First-principles data

Crystal & Case & Theory & a-axis length [Å] & Mean distance between the dopant and its 3 nearest neighbours [Å] & Change in average atomic volume [%] \\
\hline
cubic strontium disilicide & arsenic substitutional on silicon, 1 in 16 & r2SCAN & 6.568 & 2.522 & 1.101 \\